DFT results

surface reaction H2O2(ads) → 2 OH(ads) on Ir(111) with 1.9 preadsorbed Cp ligands per nm², slab cell with a surface area of 1.61 nm²
functional: r²SCAN+rVV10//rev-vdW-DF2
remark: the same calculation in rev-vdW-DF2 missed its lab check on clean surfaces' barriers; the layer has a lower arrangement that the search missed; any barrier to entering the layer is left out
apparent activation energy relative to the gas-phase reactant: -0.76 eV

Si2H6* → SiH3SiH2* + H* step on Si-terminated t-WSi2(112) at a N(CH3)2 precoverage of 4.0 nm⁻², slab cell with a surface area of 1.24 nm²
functional: RPBE//rev-vdW-DF2
reverse reaction barrier with respect to separately adsorbed products: 1.41 eV
apparent activation energy relative to the gas-phase reactant: 1.59 eV
TS energy shift, covered minus clean surface, gas-referenced: 0.98 eV

V at the coincidence interface of Ru(0001) with Ti-terminated TiN(111), one solute atom per 1.01 nm², matched at 16:13 surface cells, rotated by 13.9°, TiN strained by 0.3% and 0.3%
functional: r²SCAN
remark: not checked against measurements; an idealized interface, with no sites tried inside the TiN; the conductor would break within itself first
ΔE_seg (free surface) for a solute moving from a bulk Ru substitutional site onto the TiN fracture surface, negative if bound: 1.39 eV

wurtzite GaN, As_{N}-Be_{Ga}, charge -1, atom: As with 1 Be at 2.12 Å and 3 Ga at 2.26 Å, part of the defect
functional: r²SCAN ΔSCF
remark: such values missed their lab check
As 3d BE shift referenced to the arsenic-on-gallium defect with charge +2: -5.89 eV
As 3d initial-state CLS vs. As_Ga (q = +2): -5.98 eV
As 3d XPS shift due to final-state effects (referenced to arsenic substituting for gallium in the +2 charge state): 0.09 eV